{"formula": "orthorhombic PZO", "case": "bromine substituting for oxygen (BrO), 4f position, CN = 2 (Zr), average bond length 2.05 Å", "xc": "r²SCAN", "r_min(Br–Zr), charge state q = +1 [Å]": 2.57, "displacement of Br from the lattice site in charge state +1 [Å]": 0.14, "r_min(Br–Zr), charge state q = -1 [Å]": 2.61, "displacement of Br from the lattice site in charge state -1 [Å]": 0.14}